Crystal & Symmetry & Case & Theory & Result & measured \\
\hline
D0a Ni$_3$Mo & - & - & r2SCAN & degree of current spin polarization (negative when minority-spin dominated) 0.00 %; smallest principal value of the plasma frequency tensor 2.40 eV; ħω_p (largest principal component) 5.69 eV; ρ$_{0λ}$ 10.4 10⁻¹⁶ Ω m²; product of bulk resistivity and mean free path along the most favourable axis 4.8 10⁻¹⁶ Ω m²; ρλ figure of merit along the least favorable axis 28.7 10⁻¹⁶ Ω m² & - \\
orthorhombic Pd$_2$S$_3$ & Pmmn, No. 59 & - & r2SCAN+rVV10 & magnetization M 0.0 μ_B/atom & - \\
chalcopyrite MgSiP$_2$ & I$\bar{4}$2d, No. 122 & - & Boltzmann equation in r2SCAN & coherence fraction κ$_C$/(κ$_P$ + κ$_C$) at 300 K from r2SCAN BTE calculations 0.85 %; κ$_{ph}$ anisotropy ratio (max/min, 300 K, r2SCAN-BTE) 1.02; lowest principal lattice thermal conductivity at 300 K from the phonon Boltzmann equation with r2SCAN force constants 26.11 W m⁻¹ K⁻¹; r2SCAN BTE mode-averaged phonon linewidth normalized by frequency at 300 K 0.58 %; average κ$_L$ at 300 K (BTE, r2SCAN) 26.46 W m⁻¹ K⁻¹; average lattice thermal conductivity at 300 K for a grain size of 20 nm (r2SCAN) 5.7 W m⁻¹ K⁻¹ & - \\
monoclinic MoSr$_3$O$_6$ & P2$_1$/c, No. 14 & - & r2SCAN & CBM effective mass 1.18 m0 & - \\
spinel Sc$_2$ZnO$_4$ & - & - & r2SCAN & formation energy per atom -3.2 eV/atom & - \\
monoclinic Ta$_{12}$K$_3$O$_{31}$ & Pm, No. 6 & - & r2SCAN & formation energy per atom -3.0 eV/atom & - \\
YPoSe & Cmcm & - & r2SCAN+rVV10 & crystallographic density D$_x$ 6.49 g/cc; E$_{hull}$ (compound itself excluded from the hull) 82 meV/atom; cohesive energy 4.68 eV/atom; electronic DOS g(E$_F$) 0.18 per eV per atom & - \\
tetragonal WCaO$_4$ & I4$_1$/a, No. 88 & - & HSE06 & magnetization M 0.0 μ_B/atom & - \\
monoclinic RuZnO$_4$ & P2/c, No. 13 & - & r2SCAN & crystallographic density D$_x$ 6.00 g/cc; E$_{hull}$ (compound itself excluded from the hull) 43 meV/atom; cohesive energy 4.29 eV/atom & - \\
orthorhombic Al$_3$Ni$_2$La$_5$ & Cmcm, No. 63 & element: Al & r2SCAN, with a core hole & average Al 2p3/2 binding energy (core-hole method) 71.35 eV; largest Al 2p3/2 core-level shift between any two sites 0.09 eV & - \\
orthorhombic IrZrSi & Pnma, No. 62 & - & the Boltzmann equation for a metal (on r2SCAN's electron-phonon coupling, with PBEsol's spin-orbit correction) & r2SCAN electron mean free path at 300 K, including any spin-orbit correction 1.9 nm; phonon contribution to the electrical resistivity at 300 K at the r2SCAN level, with any spin-orbit coupling (SOC) correction included 109.01 μΩ-cm; electrical resistivity of a square nanowire 8 nm wide at 300 K (r2SCAN, with any SOC correction) 98.1 μΩ-cm; Drude scattering time τ at 300 K 6.09 fs; ρ$_{max}$/ρ$_{min}$ over directions (r2SCAN, SOC-corrected where applicable) 1.75; phonon-limited resistivity at 300 K along the most conductive direction (r2SCAN, with any spin-orbit correction) 85.27 μΩ-cm & - \\
rhombohedral MgCN$_2$ & R$\bar{3}$m, No. 166 & temperature: 300 & r2SCAN & c-axis lattice thermal conductivity at 300 K from the Boltzmann transport equation with r2SCAN 28.25 W m⁻¹ K⁻¹ & - \\
ZrTaC2 & R-3m & - & r2SCAN & ħω_p (r²SCAN) 6.23 eV; line resistivity at 8 nm linewidth and 300 K (square cross-section, r2SCAN) 30.5 μΩ-cm; phonon-limited resistivity at 77 K from the Ziman formula (r2SCAN) 1.90 μΩ-cm; τ$_{Drude}$ (300 K, r2SCAN) 7.2 fs; r2SCAN phonon-limited TCR at 300 K 0.448 % per K; resistivity ratio of the least conductive to the most conductive direction at the r2SCAN level 1.15 & - \\
ScMgGa2 & P4/mmm & - & r2SCAN & modulus of rigidity (G) 61 GPa; Young's modulus of elasticity 143 GPa & - \\
Zn2InCr3S8 & R-3m & - & r2SCAN, with HSE06's ε∞ & static ε$_r$ 11 & - \\
trigonal AlGeP & P3m1, No. 156 & - & HSE06 & HSE06 hole complexity factor 2.0; HSE06 hole effective mass along the lightest direction 0.20 m0; largest principal hole effective mass (HSE06) 6.42 m0; minimum vertical separation between the two highest valence bands near the VBM (HSE06) 0.17 eV; assured valence-band Fermi surface complexity factor N$_v$*K* from HSE06 2.0; assured DOS mass m$_d$* for holes from HSE06 0.46 m0 & - \\
Al$_3$Sc$_2$Y$_3$O$_{12}$ garnet & - & - & r2SCAN+rVV10 & formation energy per atom -3.8 eV/atom & - \\
tetragonal AgLaCa$_2$F$_8$ & I4/mmm, No. 139 & - & HSE06 & theoretical lowest direct bandgap 5.69 eV & - \\
La2CoGaO6 & R-3 & - & HSE06 & theoretical lowest direct bandgap 3.68 eV; theoretical fundamental gap including spin–orbit effects 3.68 eV & - \\
Aurivillius-phase Ta$_2$Bi$_2$BaO$_9$ & I4/mmm, No. 139 & - & G₀W₀@r2SCAN (with r2SCAN's spin-orbit coupling added) & theoretical min. direct gap (G0W0, incl. SOC) 3.35 eV; theoretical energy difference between the lowest direct and fundamental quasiparticle gaps (G₀W₀ including spin–orbit coupling) 0.30 eV & - \\
monoclinic ordered KTe$_{0.5}$S$_{1.5}$ & P2$_1$/c, No. 14 & - & r2SCAN & a-axis lattice thermal conductivity at 300 K (r2SCAN, phonon BTE) 0.79 W m⁻¹ K⁻¹; r2SCAN lattice thermal conductivity κ$_L$ in the b direction at 300 K from the phonon Boltzmann equation 0.48 W m⁻¹ K⁻¹; c-axis lattice thermal conductivity at 300 K from the Boltzmann transport equation with r2SCAN 0.71 W m⁻¹ K⁻¹; phonon mean free path at 50% cumulative lattice thermal conductivity at 300 K (BTE, r2SCAN) 12.3 nm; directionally averaged lattice thermal conductivity κ$_l$ at 300 K for a monoisotopic composition (Peierls–Boltzmann equation, r2SCAN) 0.64 W m⁻¹ K⁻¹; relative weight of four-phonon processes in the scattering of heat-conducting phonons at 300 K (r2SCAN Boltzmann transport) 13.7 % & - \\
tetragonal WSi$_2$ & - & - & revTPSS & formation energy per atom -0.5 eV/atom & formation enthalpy -22.2 kcal/mol (298 K, listed as formation energy) \\
orthorhombic Ba$_2$Si$_5$N$_8$ & Pmn2$_1$, No. 31 & - & r2SCAN & modulus of rigidity (G) 109 GPa; Young's modulus of elasticity 270 GPa & - \\
rhombohedral Zn$_6$RhLi$_{12}$ & R$\bar{3}$, No. 148 & - & time-dependent r2SCAN & position of the main maximum of −Im(1/ε) in TD-DFT 10.9 eV & - \\
MgO & Fm-3m & - & HSE06, of the electrons alone, at long wavelengths & refractive index anisotropy (Δn) 0.000; optical index n 1.724 & refractive index 1.71 (at 2000 nm) \\
orthorhombic Ba$_5$Sb$_4$ & Cmce, No. 64 & - & G0W0 with spin-orbit coupling & theoretical electronic band gap 1.0 eV & - \\
majindeite (Mo$_3$Mg$_2$O$_8$) & - & - & strained cells' levels (r2SCAN, without spin-orbit coupling) & CBM deformation potential E$_{def}$ 0.4 eV & - \\
tetragonal ordered Hf$_{0.2}$Zr$_{0.8}$N & I4/m, No. 87 & - & PBEsol & crystallographic density D$_x$ 8.69 g/cc; E$_{hull}$ (compound itself excluded from the hull) 13 meV/atom; electronic DOS g(E$_F$) 0.32 per eV per atom & - \\
trigonal Tl$_2$AuPd & P$\bar{3}$m1, No. 164 & - & the Boltzmann equation for a metal (on r2SCAN's electron-phonon coupling, with PBEsol's spin-orbit correction) & r2SCAN electron mean free path at 300 K, including any spin-orbit correction 10.5 nm; phonon contribution to the electrical resistivity at 300 K at the r2SCAN level, with any spin-orbit coupling (SOC) correction included 12.61 μΩ-cm; electrical resistivity of a square nanowire 8 nm wide at 300 K (r2SCAN, with any SOC correction) 21.0 μΩ-cm; Drude scattering time τ at 300 K 9.7 fs; ρ$_{max}$/ρ$_{min}$ over directions (r2SCAN, SOC-corrected where applicable) 2.38; phonon-limited resistivity at 300 K along the most conductive direction (r2SCAN, with any spin-orbit correction) 10.17 μΩ-cm & - \\
orthorhombic ordered GeSe$_{0.5}$S$_{0.5}$ & Pmc2$_1$, No. 26 & - & r2SCAN+rVV10 & mean atomic volume 22 Å³ per atom & - \\
3R-CuLaO$_2$ & - & - & r2SCAN & theoretical Kane parameter E$_p$ for the transition across the lowest direct bandgap 0.21 eV & - \\
tetragonal In$_3$CuP$_2$Te$_2$ & P$\bar{4}$m2, No. 115 & - & HSE06 & theoretical lowest direct bandgap 0.81 eV & - \\